DFT results

AlScYN3 (P3m1), +2% uniaxial deformation along [0001]
functional: DFT (LDA)
E_strain: 5.475 meV/atom
stress along the uniaxial loading direction (positive for tension): 8.145 GPa

Al2InP3 (I-4m2), -1% isotropic strain within the (001) plane
functional: PET-OMat-S (machine-learned potential)
E_strain: 1.602 meV/atom
half-trace of the in-plane stress tensor (compression negative): -1.152 GPa